First-principles data

| crystal | symmetry | method | result |
|---|---|---|---|
| Cu2SiTe2Se | Cmc21, orthorhombic | strained cells' levels (r2SCAN, without spin-orbit coupling) | electron deformation potential 3.7 eV |
| ordered Ge0.75Si0.25S2 | I-4, tetragonal | optB86b-vdW | density 2.96 g/cm³; decomposition energy (negative if stable) 6 meV/atom |
| CoAsTe | P213, cubic | r2SCAN+rVV10 | ΔH_f -0.2 eV/atom |
| GaMn4S5 | I4/m, tetragonal | r2SCAN | incompressibility 80 GPa |
| Al5ScN5 | P3m1, trigonal | r2SCAN | hyperbolic window width ΔE 0.05 eV; CIELAB chroma C*_ab 10; lightness index L* 55; a* 3; CIE 1976 colour parameter b* 9; minimum plasma frequency over polarization directions 0.00 eV |
| BeAgLiSiTe4 | I-4, tetragonal | r2SCAN+rVV10 | net spin moment 0.0 Bohr magnetons per atom |
| SnBeSb2 | I-42d, tetragonal | perturbation theory (r2SCAN) | electronic relative permittivity ε_el provided to AMSET 14.0 |
| BiHgSrNa | F-43m, cubic | r2SCAN with spin-orbit coupling | spin splitting at the top of the valence band with the r2SCAN meta-GGA 167 meV; linear-in-k spin-splitting parameter of the valence band edge from r²SCAN 2.84 eV Å; Rashba character of the spin texture around the valence band maximum in r²SCAN 100 %; uniaxial share of the spin texture around the valence band maximum, calculated with r2SCAN 50 %; overall uniaxial spin fraction at the valence band maximum in r²SCAN 33 % |